Calculated properties

[MS-B86bl] tetragonal Ga2Sc3Zn in P4/mmm: density of states within about 0.4 eV of the Fermi level = 0.558 states/eV per atom
[HSE06 hybrid DFT] monoclinic Co2GeSn in P21/c, (0 0 1) face, 5.4 Å thick: density of states within about 0.2 eV of the Fermi level = 0.187 states/eV per atom, spin polarisation near the Fermi level = 76.93 %, largest spin moment on one atom = 1.972 μB
[HSE06 hybrid DFT] Ag2CuIn4 in C2/m, (110) surface, 4.1 Å film (remark: doubtful): density of states within about 0.2 eV of the Fermi level = 0.365 states/eV per atom
[HSEsol] Sr9CaSi6 in C2/m, Sc substituting for Sr (4-fold site), 1 in 18: density of states within about 0.4 eV of the Fermi level = 0.180 states/eV per atom
[HSE06 hybrid DFT] rhombohedral Ir3Y2Zn in R-3m: density of states within about 0.4 eV of the Fermi level = 0.513 states/eV per atom
[AM05] tetragonal Ag2LaPd5 in I4/mmm, (1 0 0) face, 10.4 Å thick (remark: doubtful): density of states within about 0.2 eV of the Fermi level = 0.321 states/eV per atom
[N12] orthorhombic CuInS2 (copper indium sulfide) in Pnma, (1 0 0) face, 12.8 Å thick (remark: doubtful: it includes the strain energy of another functional's geometry): surface energy = 0.21 J/m2
[GGA-PBEsol] tetragonal CuMg4Rh3 in I4/mmm, (1 0 0) face, 4.4 Å thick: work function = 3.81 eV
[DFT-LDA] Fe2PtPdNi2 in P4/mmm, (101) surface, 10.2 Å film (remark: doubtful: it includes the strain energy of another functional's geometry): surface energy = 2.67 J/m2
[r2SCAN meta-GGA] monoclinic AsMo2S2 in P21/m, (1 1 0) face, 11.2 Å thick (remark: doubtful: the cell's symmetry or starting geometry may have kept it from a lower structure): work function = 3.80 eV
[r2SCAN meta-GGA] hexagonal Ca5Pb3 in P63/mcm, (10-11) face, 13.0 Å thick: work function = 2.76 eV
[GGA-PBEsol] rhombohedral Ga4InP5 in R3m, (11-20) face, 7.8 Å thick: electron affinity = 4.17 eV
[HSE06+D3(BJ)] NbTe5 in Cmcm, neutral Te vacancy (6-fold site), 36-atom cell, Nb-rich (remark: doubtful: it includes the strain energy of another functional's geometry): defect formation energy = 0.62 eV
[GGA-PBEsol] tetragonal Ca5GeZn4 in P4/mmm, (1 1 0) face, 7.6 Å thick: calculated band gap = 0.00 eV
[GGA-PBEsol] tetragonal Cu3Ni in P4/mmm, Mn-on-Cu substitution (MnCu) (next to 8 Cu and 4 Ni), 1 out of 24: density of states within about 0.4 eV of the Fermi level = 0.695 states/eV per atom, spin polarisation near the Fermi level = -3.11 %, net spin moment of the cell = 4.08 μB, largest spin moment on one atom = 3.207 μB
[HSE06 hybrid DFT] orthorhombic Ge8NbTi3 in C222, neutral Ti vacancy (VTi) (site 2 of 2), simulation box of 24 atoms: density of states within about 0.4 eV of the Fermi level = 0.322 states/eV per atom